Calculated properties

B3LYP-D4/C-PCM with no outer waters run on [Ni(C2H7NO)(H2O)4]2+ in water, octahedral, triplet, ligand bound by 1 alcohol OH and 1 amine N, protonated at coordinated alcohol O; ligand, in any protonation state: ethanolamine finished: Ni–N(amine) distance = 2.071 Å, bond length from Ni to the ligand's alcohol OH = 2.103 Å, shortest Ni–O(aqua) bond length = 2.092 Å, greatest nickel–oxygen bond length to an aqua ligand = 2.108 Å